{"formula": "ZnMgSi₂P₃N", "sg": "P1", "xc": "r²SCAN", "remark": "doubtful: it includes the strain energy of another functional's geometry", "ΔH_mix relative to MgZnSi₂N₄ (P21) and MgZnSi₂P₄ (P21) [meV per atom]": 82.59}